{"compound": "CdSiO3", "space_group": "P21/c", "method": "r²SCAN + SOC", "valence spin splitting [meV]": 0.00, "valence spin splitting coefficient α [eV Å]": 0.00, "conduction spin splitting [meV]": 0.00, "conduction spin splitting coefficient α [eV Å]": 0.00}
{"compound": "Sc4GaGeN2", "space_group": "P-6m2", "method": "r2SCAN meta-GGA", "interband ε2 (0.5 eV)": 27, "interband ε2 (0.75 eV)": 19, "interband ε2 (1 eV)": 26, "interband ε2 (1.25 eV)": 40, "interband ε2 (1.5 eV)": 18, "interband ε2 (2 eV)": 11}